Formula; Symmetry; Case; Functional; Remark; Result
half-Heusler HoPdBi; -; -; DFT (PBEsol); -; "mean density of states in a window of roughly ±0.4 eV centred on E_F 1.934 states/eV per atom; spin polarisation of the electronic states near the Fermi level -80.33 %; maximum local spin moment 3.635 Bohr magnetons"
Mg2Pd3AuZn10; Cm, No. 8; -; DFT (r2SCAN); -; "mean Pd–neighbor distance (11 nearest neighbors) 2.703 angstrom; mean Au–neighbor distance (11 nearest neighbors) 2.741 angstrom"
Mo3VTe8; Pmm2, No. 25; neutral vanadium interstitial, pure-element reservoirs, 24-atom supercell; DFT (r2SCAN); doubtful: it includes the strain energy of another functional's geometry; defect formation energy 0.22 eV
Pd2Au5Zn; Pbam, No. 55; Li_Au center (site 2 of 3), 10% Li-doped; DFT (r2SCAN); -; "lattice parameter a 5.696 angstrom; b-axis lattice constant 11.39 angstrom; c 3.961 angstrom; mean distance between the dopant and its 12 nearest neighbours 2.796 angstrom; per-atom volume change ΔV/V_0 -1.892 %"